Calculated properties

PBE0@PBE run on Zr2HfSiO8 (Cmmm), neutral Zr-on-Hf antisite, 48-atom cell finished: computed widest gap near the Fermi level = 5.132 eV, computed gap between filled and empty levels = 5.132 eV
PBE run on (110)-oriented FeNi2 surface (No. 139), slab thickness = 3.6 Å (remark: doubtful) finished: spin polarisation near the Fermi level = -65.91 %